Formula & Space group & Case & Theory & Remark & Result \\
\hline
CsAg3Br6 & P1 & neutral Br vacancy (site 6 of 6), 30-atom cell & hybrid DFT (HSE06) & doubtful: a missing or small moment may come from starting with too little spin, or none & calculated energy separation between the highest filled and lowest empty states 0.000 eV \\
Ru₄RhAl₅ & P4/m, No. 83 & - & SevenNet-l3i5 (machine-learned potential) & - & incompressibility 208 GPa \\
Sr₂Au₃CuGa₄ & C222, No. 21 & neutral N interstitial, 30-atom supercell, referenced to the pure elements & vdW-DF2 & doubtful: it includes the strain energy of another functional's geometry & formation energy E_f 0.83 eV \\
Fe5Al6 & C2/m & Cr substituting for Fe (8-fold site), 1 in 15 & MACE-MPA-0 (machine-learned potential) & - & substitution energy 0.96 eV \\
Pt₄Ag₂Se₃S₃ & P3m1, No. 156 & - & hybrid DFT (HSE06) & - & calculated band-gap energy 0.86 eV \\
Bi₂OS₂ & C2/m, No. 12 & two-dimensional (2D) nanosheet, 1-layer & r²SCAN+rVV10 & doubtful & hole conductivity effective mass (directional harmonic mean) 1.162 m₀ \\
V₃CoNi₂Si₃(11-20) slab & P3m1, No. 156 & t_film = 7.4 Å & DFT (LDA) & doubtful: it includes the strain energy of another functional's geometry & surface energy γ 1.99 J/m2 \\
ZrReS₄ & - & neutral vacant Re site in a sheet, 36-atom supercell, referenced to the pure elements & DFT (PBEsol) & - & formation energy E_f 3.89 eV \\